First-principles data

formula  space group  system  measured  method  remark  result
Zr4CdGa  #97  -2% uniaxial strain along [110]  -  HSE06 hybrid DFT  -  frequency of the lowest Γ-point optical mode (negative values denote imaginary frequencies) 97.34 1/cm
TiNbAgAl5  #123  -  -  DFT (PBEsol)  -  frequency of the lowest Γ-point optical mode (negative values denote imaginary frequencies) 48.71 1/cm
SrMgAl4  #191  -1% uniaxial strain along [11-20]  -  r2SCAN meta-GGA  doubtful: the k-mesh, or the interpolation on it, may be too coarse  frequency of the lowest Γ-point optical mode (negative values denote imaginary frequencies) 86.56 1/cm
CsAuF6  #166  -0.5% biaxial strain in the (0001) plane  -  PET-MAD-S 1.6 (machine-learned potential)  -  frequency of the lowest Γ-point optical mode (negative values denote imaginary frequencies) -59.95 1/cm
Au2Ag2Al  #139  -  -  DFT (PBEsol)  -  frequency of the lowest Γ-point optical mode (negative values denote imaginary frequencies) 58.01 1/cm; ab-plane electron-phonon resistivity at 300 K 5.737 uOhm cm; ρc (phonon-limited, 300 K) 6.909 uOhm cm; λ 0.309; average distance an electron travels between collisions at 300 K 17.50 nm
Mg3Pd6Ag2Au  #12  +1.6% biaxial strain in the (001) plane  -  EAM (force field)  doubtful: it relaxed to a cell whose proportions differ from the given one's by over 8%  frequency of the lowest Γ-point optical mode (negative values denote imaginary frequencies) 53.05 1/cm
NbRu2Al  Fm-3m  +1.6% uniaxial strain along [001], other dimensions held  -  HSE06 hybrid DFT  -  frequency of the lowest Γ-point optical mode (negative values denote imaginary frequencies) 200.2 1/cm
chalcopyrite CuAlS2  -  +3% uniaxial strain along [001], other dimensions held  unstrained CuAlS2 (chalcopyrite, I-42d): refractive index 2.4  DFT (PBEsol)  -  frequency of the lowest Γ-point optical mode (negative values denote imaginary frequencies) 83.69 1/cm; direction-averaged optical dielectric constant 6.932; long-wavelength index of refraction (isotropic average) 2.633; linear birefringence (e-ray index minus o-ray index) 0.021